DFT results

Q: What does DFT (LDA) give for a neutral nitrogen interstitial defect in rhombohedral Ca5Y3S8 (R-3m) (32-atom supercell, referenced to the pure elements) (remark: doubtful: it includes the strain energy of another functional's geometry)?
A: The energy of formation is 0.24 eV.

Task: estimate the vdW-DF2 result for FeCo23Ni6Cu6 (P31m).
Answer: density of states within about 0.4 eV of the Fermi energy 0.913 states/eV per atom, spin polarization near the Fermi level -62.59 % and maximum atom-resolved spin moment 2.481 Bohr magnetons

Task: estimate the DFT-r2SCAN result for a neutral Al-on-Pt antisite in Ti2PtAl3 (P63/mmc) (36-atom cell).
Answer: density of states within about 0.4 eV of the Fermi energy 0.561 states/eV per atom, spin polarization near the Fermi level -20.77 % and maximum atom-resolved spin moment 0.886 Bohr magnetons

Task: estimate the PET-MAD-S 1.6 (machine-learned potential) result for cubic Ta4GaSe4S4 (F-43m).
Answer: VRH Poisson's ratio 0.334, longitudinal acoustic velocity (polycrystalline average) 3.671 km/s, transverse wave speed c_T in a polycrystalline solid 1.831 km/s and Debye temperature derived from elastic moduli 220.6 K

Task: estimate the r²SCAN+SOC result for monoclinic AuCu2In4 (100) (C2/m) (3.6 Å thick film).
Answer: surface energy 0.90 J m-2

Q: What does DFT-r2SCAN give for a manganese dopant on a zinc site in cubic Cu6ZnO8 (Fm-3m) (1/4 substitution)?
A: The spin polarization near the Fermi level is 0.16 % and the maximum atom-resolved spin moment is 3.869 Bohr magnetons.

Task: estimate the r²SCAN+D3(BJ)-ATM result for monoclinic SrAg2Te2 (110) (C2/c) (9.7 Å thick film).
Answer: EA 3.30 eV

Q: What does DFT-PBEsol give for monoclinic La3CuO6 (110) (P2/m) (12.6 Å thick film)?
A: The EA is 4.53 eV.

Task: estimate the DFT-r2SCAN result for triclinic RhCoNi2Ag2 (P1) (remark: doubtful: it relaxed to a cell whose proportions differ from the given one's by over 8%).
Answer: density of states within about 0.4 eV of the Fermi energy 0.823 states/eV per atom, spin polarization near the Fermi level -59.37 %, maximum atom-resolved spin moment 2.179 Bohr magnetons and energy relative to the composition-weighted average of RhCo3Ag2 and RhNi3Ag2 in their Cm forms -7.422 meV atom⁻¹

Task: estimate the GFN1-xTB (tight binding) result for monoclinic Ge8Si5C3 (Cm).
Answer: density of states within about 0.4 eV of the Fermi energy 0.206 states/eV per atom

Task: estimate the DFT (LDA) result for an antimony dopant on a tellurium site (site 2 of 3) in trigonal ordered Cd0.5Zn0.5Se0.25Te0.75 (P3m1) (1/12 substitution) (remark: doubtful: the moment doesn't fit the electron count, so bands are partly filled on this k-mesh).
Answer: net magnetic moment of the simulation cell (spin only) 0.620 Bohr magnetons and maximum atom-resolved spin moment 0.276 Bohr magnetons

Q: What does SevenNet-l3i5 (machine-learned potential) give for Nb4W5Mo (P4/mmm)?
A: The Hill-averaged shear modulus G_H is 56.22 GPa, the E_Hill is 156.7 GPa, the elastic stiffness constant C11 is 323.8 GPa, the elastic stiffness constant C12 is 205.9 GPa, the elastic stiffness constant C13 is 205.6 GPa and the elastic stiffness constant C33 is 324.6 GPa.

Q: What does DFT-PBEsol give for orthorhombic Ti3Pt2PdZn2Al (010) (Amm2) (6.4 Å thick film)?
A: The workfunction is 4.46 eV.

Q: What does HISS give for Sc5Sb4Se (I4/m)?
A: The calculated energy gap is 0.00 eV.

Task: estimate the PET-OMAD-S (machine-learned potential) result for a neutral zinc vacancy (site 3 of 3) in tetragonal Zr4NbZn5 (P4/mmm) (40-atom supercell, referenced to the pure elements).
Answer: energy of formation 1.69 eV

Q: What does HSEsol give for tetragonal HfRuPdGa (100) (I-4m2) (4.2 Å thick film)?
A: The density of states within about 0.2 eV of the Fermi energy is 0.450 states/eV per atom.

Task: estimate the DFT-PBEsol result for tetragonal Sc3Zn2Ga (P4/mmm).
Answer: elastic stiffness constant C33 113.1 GPa, elastic stiffness constant C44 79.29 GPa, VRH Poisson's ratio 0.265, longitudinal acoustic velocity (polycrystalline average) 5.355 km/s, transverse wave speed c_T in a polycrystalline solid 3.027 km/s and Debye temperature derived from elastic moduli 382.3 K

Task: estimate the r²SCAN+rVV10+SOC result for TaMoB (Cmcm).
Answer: density of states within about 0.2 eV of the Fermi energy 0.305 states/eV per atom

Task: estimate the rev-vdW-DF2 result for monoclinic SnGeSe2S (P21).
Answer: directionally averaged hole effective mass (harmonic mean) 0.716 m_0 and energy relative to the composition-weighted average of SnGeSe3 and SnGeS3 in their P21/c forms 5.982 meV atom⁻¹

Q: What does DFT-HSE06 give for tetragonal HfTaAg (001) (P4/nmm) (9.6 Å thick film)?
A: The workfunction is 4.28 eV.

Q: What does DFT-HSE06 give for the (001) surface of MgRh4Se8 (F-43m) (5.2 Å film)?
A: The workfunction is 5.26 eV.

Q: What does DFT-HSE06 give for a gold dopant on a copper site in orthorhombic Sc5Fe2Cu (Fmmm) (1/4 substitution)?
A: The energy of substitution is -2.04 eV.

Task: estimate the DFT-HSE06 result for orthorhombic ordered Sn0.25Si0.25Ge0.5 (Pmc21).
Answer: calculated widest DOS gap near the Fermi level E_F 0.366 eV and calculated highest occupied to lowest unoccupied eigenvalue gap 0.366 eV

Q: What does DFT-HSE06 give for orthorhombic Co3PdFe (Cmcm)?
A: The net spin moment is 1.84 Bohr magnetons per atom.